First-principles data

InGaZnO<sub>4</sub> quenched into the amorphous state at 270 K ps⁻¹, Zn atom (bonded to 3 O; to 4 O without the defect; 2.72 Å from the defect) at interstitial H (charge -1; as a hydroxyl; nearest metals Ga at 2.4 Å, In at 2.5 Å, Zn at 2.6 Å, In at 2.7 Å and Zn at 2.7 Å) | HSE06 on r2SCAN geometries (remark: such values missed their lab check; a learned potential made the glass; it may ionize in a larger cell; metals trap two of the electrons, and in HSE06 such forms are almost never as stable as charge +1; includes a lasting rearrangement of the glass) | electric quadrupole interaction constant C_Q(⁶⁷Zn) -18.8 MHz
α-cristobalite SiO<sub>2</sub>(101) surface with a single-silanol density of 4.9 nm⁻², RuO4 adsorbed, 1.63 nm² periodic slab, gas held at 10 Pa | transition-state theory on optB88-vdW//r2SCAN+rVV10 (remark: not checked against measurements) | log10 of the equilibrium site occupancy (fraction of sites) by the intact molecule at 250 °C, neglecting reactions -7.3